{"compound": "Zr3TaV4Ge4", "space_group": "I4mm", "method": "PET-MAD-S 1.6 (machine-learned potential)", "elastic constant C44 [GPa]": 81.67, "Poisson's ratio (Hill average)": 0.338, "longitudinal speed of sound in a polycrystal [km/s]": 5.236, "transverse speed of sound in a polycrystal [km/s]": 2.591, "elastic Debye temperature [K]": 340.7}
{"compound": "Ga3AlB3N7", "space_group": "R3m", "method": "PET-OMAD-S (machine-learned potential)", "elastic constant C44 [GPa]": 118.5, "Poisson's ratio (Hill average)": 0.285, "Vickers hardness (empirical estimate) [GPa]": 17.61, "longitudinal speed of sound in a polycrystal [km/s]": 8.896, "transverse speed of sound in a polycrystal [km/s]": 4.875, "elastic Debye temperature [K]": 782.0}
{"compound": "tetragonal GaAl₂P₂As", "space_group": "I4̄m2, no. 119", "method": "GFN1-xTB (tight binding)", "elastic constant C44 [GPa]": 45.37, "Poisson's ratio (Hill average)": 0.281, "Vickers hardness (empirical estimate) [GPa]": 5.277, "longitudinal speed of sound in a polycrystal [km/s]": 5.893, "transverse speed of sound in a polycrystal [km/s]": 3.250, "elastic Debye temperature [K]": 386.0}
{"compound": "tetragonal Sc₂HfPd", "space_group": "P4/mmm, no. 123", "method": "PET-OMat-S (machine-learned potential)", "elastic constant C44 [GPa]": 46.75, "Poisson's ratio (Hill average)": 0.316, "longitudinal speed of sound in a polycrystal [km/s]": 4.113, "transverse speed of sound in a polycrystal [km/s]": 2.134, "elastic Debye temperature [K]": 259.5}
{"compound": "Pb2CdSnSe4", "space_group": "R-3m", "method": "PBEsol", "elastic constant C44 [GPa]": 32.29, "Poisson's ratio (Hill average)": 0.316, "longitudinal speed of sound in a polycrystal [km/s]": 3.463, "transverse speed of sound in a polycrystal [km/s]": 1.796, "elastic Debye temperature [K]": 201.3}
{"compound": "hexagonal BaSr₃Ga₄Si₄", "space_group": "P6̄m2, no. 187", "method": "PET-OMAD-S (machine-learned potential)", "elastic constant C44 [GPa]": 38.33, "highest zone-centre vibration of the computed cell [cm⁻¹]": 360.4, "energy of mixing from SrGaSi and BaGaSi in the P-6m2 structure [meV/atom]": 4.932, "Poisson's ratio (Hill average)": 0.187, "longitudinal speed of sound in a polycrystal [km/s]": 4.728, "transverse speed of sound in a polycrystal [km/s]": 2.935}
{"compound": "tetragonal Ir₂ZnGe", "space_group": "P4/mmm, no. 123", "method": "SevenNet-0 (machine-learned potential)", "elastic constant C44 [GPa]": 38.99, "Poisson's ratio (Hill average)": 0.442, "longitudinal speed of sound in a polycrystal [km/s]": 3.754, "transverse speed of sound in a polycrystal [km/s]": 1.206, "elastic Debye temperature [K]": 167.4}
{"compound": "tetragonal Y₂HfC₃", "space_group": "I4/mmm, no. 139", "method": "MACE-MPA-0 (machine-learned potential)", "elastic constant C44 [GPa]": 74.71, "Poisson's ratio (Hill average)": 0.271, "longitudinal speed of sound in a polycrystal [km/s]": 5.709, "transverse speed of sound in a polycrystal [km/s]": 3.202, "elastic Debye temperature [K]": 429.5}
{"compound": "trigonal In₄Al₂PAs₅", "space_group": "P3m1, no. 156", "method": "PET-MAD-S 1.6 (machine-learned potential)", "elastic constant C44 [GPa]": 25.39, "Poisson's ratio (Hill average)": 0.290, "Vickers hardness (empirical estimate) [GPa]": 4.600, "longitudinal speed of sound in a polycrystal [km/s]": 4.596, "transverse speed of sound in a polycrystal [km/s]": 2.499, "elastic Debye temperature [K]": 280.0}
{"compound": "Ta5As2P3", "space_group": "P-6m2", "method": "PET-OMat-S (machine-learned potential)", "elastic constant C44 [GPa]": 188.3, "Poisson's ratio (Hill average)": 0.236, "longitudinal speed of sound in a polycrystal [km/s]": 5.472, "transverse speed of sound in a polycrystal [km/s]": 3.215, "elastic Debye temperature [K]": 416.3}
{"compound": "tetragonal ZrVAl₂", "space_group": "P4/mmm, no. 123", "method": "MACE-MPA-0 (machine-learned potential)", "elastic constant C44 [GPa]": 102.6, "Poisson's ratio (Hill average)": 0.299, "longitudinal speed of sound in a polycrystal [km/s]": 6.078, "transverse speed of sound in a polycrystal [km/s]": 3.252, "elastic Debye temperature [K]": 423.1}
{"compound": "tetragonal Li₂Be₂PAs", "space_group": "P4mm, no. 99", "method": "PET-OMAD-S (machine-learned potential)", "elastic constant C44 [GPa]": 38.80, "Poisson's ratio (Hill average)": 0.224, "longitudinal speed of sound in a polycrystal [km/s]": 6.382, "transverse speed of sound in a polycrystal [km/s]": 3.804, "elastic Debye temperature [K]": 527.6}
{"compound": "tetragonal Sc₂Zr₂Ag", "space_group": "I4/mmm, no. 139", "method": "SevenNet-0 (machine-learned potential)", "elastic constant C44 [GPa]": 15.76, "Poisson's ratio (Hill average)": 0.402, "longitudinal speed of sound in a polycrystal [km/s]": 4.053, "transverse speed of sound in a polycrystal [km/s]": 1.641, "elastic Debye temperature [K]": 195.7}
{"compound": "tetragonal Pt₂CuIn", "space_group": "I4/mmm, no. 139", "method": "PET-OMat-S (machine-learned potential)", "elastic constant C44 [GPa]": 60.78, "Poisson's ratio (Hill average)": 0.352, "longitudinal speed of sound in a polycrystal [km/s]": 4.020, "transverse speed of sound in a polycrystal [km/s]": 1.922, "elastic Debye temperature [K]": 256.3}
{"compound": "tetragonal AgIn₃Sb₂Te₂", "space_group": "P4̄m2, no. 115", "method": "PBEsol", "elastic constant C44 [GPa]": 22.41, "Poisson's ratio (Hill average)": 0.328, "longitudinal speed of sound in a polycrystal [km/s]": 3.361, "transverse speed of sound in a polycrystal [km/s]": 1.701, "elastic Debye temperature [K]": 175.5}
{"compound": "MgCu2SnSe4", "space_group": "P-42m", "method": "PET-OMat-S (machine-learned potential)", "elastic constant C44 [GPa]": 27.58, "Poisson's ratio (Hill average)": 0.329, "longitudinal speed of sound in a polycrystal [km/s]": 4.020, "transverse speed of sound in a polycrystal [km/s]": 2.031, "elastic Debye temperature [K]": 232.9}
{"compound": "tetragonal FePdP", "space_group": "P4/nmm, no. 129", "method": "SevenNet-l3i5 (machine-learned potential)", "elastic constant C44 [GPa]": 54.78, "Poisson's ratio (Hill average)": 0.382, "longitudinal speed of sound in a polycrystal [km/s]": 5.909, "transverse speed of sound in a polycrystal [km/s]": 2.580, "elastic Debye temperature [K]": 373.9}
{"compound": "tetragonal IrPtSn₄", "space_group": "P4/mmm, no. 123", "method": "PET-OMat-S (machine-learned potential)", "elastic constant C44 [GPa]": 21.24, "Poisson's ratio (Hill average)": 0.379, "longitudinal speed of sound in a polycrystal [km/s]": 3.499, "transverse speed of sound in a polycrystal [km/s]": 1.545, "elastic Debye temperature [K]": 183.4}
{"compound": "rhombohedral BaCaBiTaO₆", "space_group": "R3, no. 146", "method": "MACE-MPA-0+D3(BJ) (machine-learned potential)", "elastic constant C44 [GPa]": 43.82, "Poisson's ratio (Hill average)": 0.311, "longitudinal speed of sound in a polycrystal [km/s]": 5.021, "transverse speed of sound in a polycrystal [km/s]": 2.627, "elastic Debye temperature [K]": 353.2}
{"compound": "rhombohedral Mg₂InNbO₆", "space_group": "R3, no. 146", "method": "MACE-MPA-0 (machine-learned potential)", "elastic constant C44 [GPa]": 66.24, "Poisson's ratio (Hill average)": 0.295, "longitudinal speed of sound in a polycrystal [km/s]": 7.019, "transverse speed of sound in a polycrystal [km/s]": 3.788, "elastic Debye temperature [K]": 554.6}
{"compound": "tetragonal V₃NbRu₂", "space_group": "P4/mmm, no. 123", "method": "PET-OMAD-S (machine-learned potential)", "elastic constant C44 [GPa]": 73.48, "Poisson's ratio (Hill average)": 0.349, "longitudinal speed of sound in a polycrystal [km/s]": 5.902, "transverse speed of sound in a polycrystal [km/s]": 2.841, "elastic Debye temperature [K]": 397.0}
{"compound": "tetragonal PrSeF", "space_group": "P4/nmm, no. 129", "method": "PBEsol", "elastic constant C44 [GPa]": 47.89, "largest spin moment on one atom [μB]": 1.951, "Poisson's ratio (Hill average)": 0.284, "longitudinal speed of sound in a polycrystal [km/s]": 4.575, "transverse speed of sound in a polycrystal [km/s]": 2.510, "elastic Debye temperature [K]": 313.1}
{"compound": "rhombohedral In₅Ga₂P₃As₄", "space_group": "R3m, no. 160", "method": "PET-OMAD-S (machine-learned potential)", "elastic constant C44 [GPa]": 25.20, "Poisson's ratio (Hill average)": 0.295, "Vickers hardness (empirical estimate) [GPa]": 4.346, "longitudinal speed of sound in a polycrystal [km/s]": 4.381, "transverse speed of sound in a polycrystal [km/s]": 2.363, "elastic Debye temperature [K]": 267.0}
{"compound": "tetragonal Sr₂AgGa", "space_group": "P4/mmm, no. 123", "method": "MACE-MPA-0 (machine-learned potential)", "elastic constant C44 [GPa]": 19.45, "Poisson's ratio (Hill average)": 0.221, "longitudinal speed of sound in a polycrystal [km/s]": 3.235, "transverse speed of sound in a polycrystal [km/s]": 1.936, "elastic Debye temperature [K]": 204.2}
{"compound": "tetragonal SrPb₂Bi", "space_group": "P4/mmm, no. 123", "method": "PET-MAD-S 1.6 (machine-learned potential)", "elastic constant C44 [GPa]": 15.60, "Poisson's ratio (Hill average)": 0.339, "longitudinal speed of sound in a polycrystal [km/s]": 2.497, "transverse speed of sound in a polycrystal [km/s]": 1.231, "elastic Debye temperature [K]": 129.7}
{"compound": "cubic CsKSe", "space_group": "F4̄3m, no. 216", "method": "PBEsol", "elastic constant C44 [GPa]": 3.95, "Poisson's ratio (Hill average)": 0.347, "longitudinal speed of sound in a polycrystal [km/s]": 2.619, "transverse speed of sound in a polycrystal [km/s]": 1.267, "elastic Debye temperature [K]": 121.4}
{"compound": "trigonal LiTlHfF₆", "space_group": "P312, no. 149", "method": "PET-OMat-S (machine-learned potential)", "elastic constant C44 [GPa]": 9.69, "Poisson's ratio (Hill average)": 0.330, "longitudinal speed of sound in a polycrystal [km/s]": 2.683, "transverse speed of sound in a polycrystal [km/s]": 1.351, "elastic Debye temperature [K]": 172.8}
{"compound": "Ga2Se5", "space_group": "I4/m", "method": "PBEsol", "elastic constant C44 [GPa]": 19.06, "Poisson's ratio (Hill average)": 0.147, "longitudinal speed of sound in a polycrystal [km/s]": 3.263, "transverse speed of sound in a polycrystal [km/s]": 2.099, "elastic Debye temperature [K]": 238.2}
{"compound": "BeCuGe2As4", "space_group": "I-42m", "method": "PET-OMat-S (machine-learned potential)", "elastic constant C44 [GPa]": 40.80, "Poisson's ratio (Hill average)": 0.313, "longitudinal speed of sound in a polycrystal [km/s]": 4.512, "transverse speed of sound in a polycrystal [km/s]": 2.354, "elastic Debye temperature [K]": 283.7}
{"compound": "tetragonal Ir₂PdAl₃", "space_group": "P4/mmm, no. 123", "method": "PET-OMat-S (machine-learned potential)", "elastic constant C44 [GPa]": 100.9, "Poisson's ratio (Hill average)": 0.302, "longitudinal speed of sound in a polycrystal [km/s]": 5.219, "transverse speed of sound in a polycrystal [km/s]": 2.777, "elastic Debye temperature [K]": 383.1}
{"compound": "hexagonal HfNbN₂", "space_group": "P6₃/mmc, no. 194", "method": "PBEsol", "elastic constant C44 [GPa]": 131.3, "Poisson's ratio (Hill average)": 0.297, "longitudinal speed of sound in a polycrystal [km/s]": 6.597, "transverse speed of sound in a polycrystal [km/s]": 3.543, "elastic Debye temperature [K]": 530.9}
{"compound": "hexagonal Mn₃Pb", "space_group": "P6₃/mmc, no. 194", "method": "PET-OMat-S (machine-learned potential)", "elastic constant C44 [GPa]": 69.19, "Poisson's ratio (Hill average)": 0.330, "longitudinal speed of sound in a polycrystal [km/s]": 4.788, "transverse speed of sound in a polycrystal [km/s]": 2.411, "elastic Debye temperature [K]": 332.0}